Calculated properties

LiSbZr2O6 (space group C2/m, #12) by HSE06@PBE → calculated electronic band gap 3.8 eV
CaBeTiPb2 (space group P4/nmm) by PET-OMat-S (machine-learned potential) → atomic volume 24 Å3/atom
C54 niobium disilicide by PBEsol → calculated electronic band gap 0.0 eV; vs experimental value: NbSi2 (P6222): band gap 0 eV (a metal, no gap)
sodium bismuth disulfide (space group R-3m, #166), +1.6% (0001) biaxial strain by LDA → strain energy 3.584 meV per atom, mean in-plane stress (negative in compression) 1.530 GPa
Ho2Hf3CrSb3 (holmium hafnium chromium antimonide) (space group P6_3/mcm, #193) by PBE → formation energy from the elements -0.4 eV/atom
TiSn3S3Se5 (space group P3m1, #156), +1% (0001) biaxial strain by PBE+D3(BJ) → strain along the (0001) plane normal -0.891 %
Ta-Zn compound TaZn2 (space group Cmmm, #65) by PBEsol → distance from Ta to its farthest first-shell neighbor 2.831 Å
HfZrN2F2 (space group P-4m2, #115) by PBEsol → cell length a 3.625 Å, length of lattice vector c 5.129 Å, calculated density 8.271 g/cc, mean nearest-neighbor separation 2.213 Å, shortest N nearest-neighbour distance 2.219 Å, distance from N to its farthest first-shell neighbor 2.222 Å
Fe3Ni5Zn2 (space group P4/mmm), +1.5% biaxial strain in the (001) plane by PBE → magnetic moment 1.0 μB/atom
La2LuAlO6 (lanthanum lutetium aluminum oxide) (space group P-6m2, #187) by r2SCAN → harmonic average of the effective mass of holes over crystal directions 2.173 m₀
Al4As3PO16 (space group I-4, #82), +1.5% [001] uniaxial strain by HSE06@PBE → calculated electronic band gap 6.3 eV
Hf2Mo5N7 (hafnium molybdenum nitride) (space group C2/m, #12) by PBE → near-Fermi-level density of states (DOS, window half-width ≈ 0.4 eV) 0.487 states/eV per atom, arithmetic mean of the Voigt and Reuss shear moduli 98.16 GPa, E_Hill 258.6 GPa
Cd2HgTe3 (space group I-4m2) by r2SCAN (remark: without LO-TO splitting) → highest optical phonon frequency at Γ 147 cm^-1
SiSn (space group P63mc) by PBEsol → calculated electronic band gap 0.3 eV
CdZnO2 (cadmium zinc oxide) (space group Cm, #8), -1% (001) biaxial strain by PBE → atomic volume 14 Å3/atom
BAl3As4 (space group Amm2, #38), +3% (100) biaxial strain by GFN1-xTB (tight binding) → atomic volume 20 Å3/atom